DFT results

formula & symmetry & method & net spin moment [μ_B/atom] \\
\hline
KFe2S2 & I4/mmm & r2SCAN & 0.0 \\